[HSE06 on r²SCAN geometries] amorphous In-Zn oxide (In:Zn = 2:1), O atom (bonded to 4 In and 1 Zn; to 3 In and 1 Zn without the defect; 2.90 Å from the defect) at an O vacancy with one H 3.8 Å away (charge -1; as H on metal; the missing O was bonded to 3 In and 1 Zn; the metals nearest to the vacant site are Zn at 1.8 Å, In at 1.8 Å, In at 2.2 Å, Zn at 2.9 Å and In at 3.2 Å) (remark: such values missed their lab check; a learned potential made the glass; it may ionize in a larger cell; metals trap two of the electrons, and in HSE06 such forms are almost never as stable as charge +1): electric quadrupole coupling constant C_Q of the O-17 nucleus = -1.99 MHz
[HSE06 on r²SCAN geometries] indium zinc oxide (amorphous, 1 In per 1 Zn), O atom (bonded to 1 In and 3 Zn at 1.99 to 2.26 Å), defect-free, melt-quenched sample 6 (remark: such values missed their lab check; a learned potential made the glass): electric quadrupole coupling constant C_Q of the O-17 nucleus = 4.24 MHz
[LAK on r²SCAN geometries] amorphous oxide with a metal composition of In:Ga:Zn = 5:1:6, O atom (bonded to 2 In and 2 Zn; 3.42 Å from the defect) at an O vacancy with one H 3.3 Å away (charge -1; as H on metal; the missing O was bonded to 2 In and 2 Zn; the metals nearest to the vacant site are In at 1.6 Å, Zn at 1.8 Å, Zn at 2.0 Å, Zn at 2.3 Å and Zn at 3.6 Å) (remark: such values missed their lab check; a learned potential made the glass; it may ionize in a larger cell; metals trap two of the electrons, and in HSE06 such forms are almost never as stable as charge +1): electric quadrupole coupling constant C_Q of the O-17 nucleus = 1.10 MHz
[HSE06 on r²SCAN geometries] amorphous oxide with a metal composition of In:Ga:Zn = 4:1:1, O atom (bonded to 4 In; 3.34 Å from the defect) at interstitial H (charge -1; as H on metal; nearest metals Zn at 1.7 Å, In at 1.8 Å, Ga at 2.8 Å, In at 3.3 Å and In at 3.4 Å) (remark: such values missed their lab check; a learned potential made the glass; usually not the lowest form at this charge): electric quadrupole coupling constant C_Q of the O-17 nucleus = -3.53 MHz
[DFT (r2SCAN)] amorphous In-Zn oxide (In:Zn = 1:2), O atom (bonded to 2 In and 1 Zn; to 2 In and 2 Zn without the defect; 3.99 Å from the defect) at an O vacancy (charge +2; the missing O was bonded to 1 In and 3 Zn; nearest metals Zn at 1.9 Å, Zn at 2.3 Å, In at 2.3 Å, Zn at 2.6 Å and Zn at 2.9 Å) (remark: such values missed their lab check; a learned potential made the glass): electric quadrupole coupling constant C_Q of the O-17 nucleus = 3.60 MHz, asymmetry parameter η of the electric field gradient tensor = 0.35
[LAK on r²SCAN geometries] amorphous Ga-Zn oxide (Ga:Zn = 1:2), O atom (bonded to 2 Ga and 2 Zn; 3.10 Å from the defect) at interstitial H (charge -1; as H on metal; nearest metals Zn at 1.6 Å, Zn at 2.0 Å, Zn at 2.4 Å, Ga at 2.5 Å and Ga at 2.9 Å) (remark: such values missed their lab check; a learned potential made the glass; usually not the lowest form at this charge; includes a lasting rearrangement of the glass): electric quadrupole coupling constant C_Q of the O-17 nucleus = -2.93 MHz
[DFT (r2SCAN)] amorphous oxide with a metal composition of In:Ga:Zn = 2:3:1, O atom (of a hydroxyl; neighbours In at 2.11 Å (which has 5 O), In at 2.46 Å (6 O), In at 2.51 Å (5 O); H at 0.977 Å; 0.98 Å from the defect) at interstitial H (charge -1; as a hydroxyl; nearest metals In at 2.6 Å, Ga at 2.8 Å, In at 2.9 Å, Ga at 3.0 Å and In at 3.1 Å) (remark: such values missed their lab check; a learned potential made the glass; metals trap two of the electrons, and in HSE06 such forms are almost never as stable as charge +1; includes a lasting rearrangement of the glass; the sign means little, as η is near 1): electric quadrupole coupling constant C_Q of the O-17 nucleus = -5.16 MHz, asymmetry parameter η of the electric field gradient tensor = 0.99
[HSE06 on r²SCAN geometries] indium gallium oxide (amorphous, 2 In per 1 Ga), O atom (bonded to 2 In and 1 Ga; 2.58 Å from the defect) at two interstitial H from a split H2 (charge 0; as one H on metal and a hydroxyl; the metals nearest to either H are In at 1.8 Å, Ga at 2.6 Å, In at 2.7 Å, In at 2.7 Å and In at 2.8 Å) (remark: such values missed their lab check; a learned potential made the glass): electric quadrupole coupling constant C_Q of the O-17 nucleus = 4.75 MHz
[LAK on r²SCAN geometries] amorphous Ga-Zn oxide (Ga:Zn = 5:1), O atom (bonded to 3 Ga; 3.54 Å from the defect) at interstitial H (charge -1; as H on metal; nearest metals Ga at 1.6 Å, Ga at 1.7 Å, Ga at 2.8 Å, Ga at 3.0 Å and Ga at 3.1 Å) (remark: such values missed their lab check; a learned potential made the glass; usually not the lowest form at this charge): electric quadrupole coupling constant C_Q of the O-17 nucleus = 5.31 MHz
[DFT (r2SCAN)] amorphous oxide with a metal composition of In:Ga:Zn = 3:2:1, O atom (bonded to 3 In and 1 Zn; 2.62 Å from the defect) at interstitial H (charge +1; as a hydroxyl; nearest metals Ga at 2.2 Å, Ga at 2.4 Å, Zn at 2.5 Å, In at 3.0 Å and In at 3.0 Å) (remark: such values missed their lab check; a learned potential made the glass): electric quadrupole coupling constant C_Q of the O-17 nucleus = 2.32 MHz, asymmetry parameter η of the electric field gradient tensor = 0.49
[HSE06 on r²SCAN geometries] indium gallium oxide (amorphous, 1 In per 1 Ga), O atom (of a hydroxyl; neighbours Ga at 2.03 Å (which has 5 O), Ga at 2.10 Å (5 O), In at 2.31 Å (6 O); H at 0.971 Å; 0.97 Å from the defect) at interstitial H (charge +1; as a hydroxyl; nearest metals Ga at 2.5 Å, In at 2.6 Å, Ga at 2.6 Å, Ga at 2.7 Å and In at 2.8 Å) (remark: such values missed their lab check; a learned potential made the glass; includes a lasting rearrangement of the glass): electric quadrupole coupling constant C_Q of the O-17 nucleus = -6.72 MHz, asymmetry parameter η of the electric field gradient tensor = 0.39
[DFT (r2SCAN)] amorphous oxide with a metal composition of In:Ga:Zn = 10:1:1, O atom (bonded to 4 In at 2.09 to 2.30 Å), defect-free, melt-quenched sample 7 (remark: such values missed their lab check; a learned potential made the glass): electric quadrupole coupling constant C_Q of the O-17 nucleus = 2.39 MHz, asymmetry parameter η of the electric field gradient tensor = 0.65
[HSE06 on r²SCAN geometries] low-density a-InGaZnO₄ model with ρ = 5.53 g·cm⁻³, O atom (bonded to 2 Ga and 1 Zn; 3.20 Å from the defect) at an O vacancy with one H 2.5 Å away (charge -1; as H on metal; the missing O was bonded to 4 In; the metals nearest to the vacant site are In at 1.9 Å, In at 2.0 Å, In at 2.5 Å, In at 2.7 Å and Ga at 3.6 Å) (remark: such values missed their lab check; a learned potential made the glass; metals trap two of the electrons, and in HSE06 such forms are almost never as stable as charge +1; includes a lasting rearrangement of the glass): electric quadrupole coupling constant C_Q of the O-17 nucleus = 4.93 MHz
[HSE06 on r²SCAN geometries] amorphous In-Ga-Zn oxide (In:Ga:Zn = 2:1:2), O atom (bonded to 1 In, 1 Ga and 2 Zn at 1.98 to 2.13 Å), defect-free, quenched sample 6 (remark: such values missed their lab check; a learned potential made the glass): electric quadrupole coupling constant C_Q of the O-17 nucleus = -2.50 MHz
[HSE06 on r²SCAN geometries] amorphous oxide with a metal composition of In:Ga:Zn = 2:1:3, O atom (bonded to 1 In, 1 Ga and 1 Zn; 3.88 Å from the defect) at an O vacancy holding one H (charge +1; as H on metal; the missing O was bonded to 1 In and 2 Zn; nearest metals Zn at 1.8 Å, In at 2.0 Å, Zn at 2.6 Å, Zn at 3.4 Å and Zn at 3.4 Å) (remark: such values missed their lab check; a learned potential made the glass): electric quadrupole coupling constant C_Q of the O-17 nucleus = 5.09 MHz
[HSE06 on r²SCAN geometries] indium zinc oxide (amorphous, 5 In per 1 Zn), O atom (bonded to 3 In and 1 Zn at 2.02 to 2.20 Å), defect-free, melt-quenched sample 5 (remark: such values missed their lab check; a learned potential made the glass; the sign means little, as η is near 1): electric quadrupole coupling constant C_Q of the O-17 nucleus = -1.54 MHz